Computed values

r2SCAN gives the (0001) surface of MgCoO3 (R-3) (9.0 Å film) a surface energy γ of 0.9 J m-2.

B1WC predicts that ZnSnPSb (I2_12_12_1) has a theoretical largest energy gap near the Fermi level of 0.532 eV and a theoretical electronic gap between occupied and empty levels of 0.532 eV.

MACE-MPA-0 (machine-learned potential) gives phosphorus substituting for arsenic (P(As)) in Pt5ZnAs (P4/mmm) (1 in 4) an energy of substitution of -0.6 eV.

r2SCAN predicts that a neutral zinc monovacancy (V(Zn)) (site 5 of 5) in Hg2Zn5S6Te (R3m) (42-atom cell) has a theoretical electronic gap between occupied and empty levels of 0.000 eV.

r2SCAN predicts that the (101) surface of MgZr2As2 (P4/mbm) (12.8 Å film) has a mean density of states in a window of roughly ±0.2 eV centred on E_F of 0.487 states/eV per atom.

r2SCAN+SOC gives the (10-10) surface of LaYP2 (R-3m) (10.6 Å film) a CBM depth below vacuum of 3.2 eV.

r2SCAN gives IrGaAl4 (Fddd) a mean density of states in a window of roughly ±0.4 eV centred on E_F of 0.300 states/eV per atom.

PBEsol gives ruthenium substituting for niobium (Ru(Nb)) in niobium subcarbide (P-3m1) (1 in 18) an energy of substitution of 1.1 eV.

rev-vdW-DF2 predicts that TiRh2 (Cmmm) has a theoretical VBM–CBM gap of 0.0 eV.

PBEsol gives PdNi2Si2 (P4/mbm) a theoretical VBM–CBM gap of 0.0 eV.

r2SCAN gives iron substituting for palladium (Fe(Pd)) in Sc2Pd2Ag (P4/mbm) (1 in 12) (remark: doubtful) an energy of substitution of 2.4 eV.

r2SCAN gives Ca3STe2 (P63/mmc) a conduction-band effective mass of 0.47 m0.

MGGAC predicts that a (001) film of AuBiO2 (about 12 Å thick (on the ordered crystal's own axes), with Sb for the outermost Bi) has an ionization potential (IP) of 5.5 eV.

rev-vdW-DF2 predicts that Mg5Rh2Pt (Pbam) has a mean density of states in a window of roughly ±0.4 eV centred on E_F of 0.400 states/eV per atom.

HSE06 gives a (0001) slab of tysonite-type bismuth fluoride (7.2 Å film) a surface energy γ of 0.3 J m-2.

HSE06 gives bismuth substituting for selenium (Bi(Se)) in a sheet of Si2Se (1 in 16) (remark: doubtful) an ionization potential (IP) of 5.1 eV.